Calculated properties

| Compound | Case | Method | Remark | Vacancy binding energy, Eb, with a neighbouring Mo vacancy (positive if attractive) [eV] | Difference in vacancy-mediated diffusion activation energy from Mo self-diffusion, taken as barrier difference less vacancy binding energy [eV] |
|---|---|---|---|---|---|
| silicon in place of an molybdenum atom in amorphous MoN | sample mean, one value per site | DFT-r2SCAN | not checked against measurements; a learned potential made the glass; some hops don't start from their lowest state; only 1 site gave a value; sites were chosen for an easy hop of the host's atom | 0.78 | -1.61 |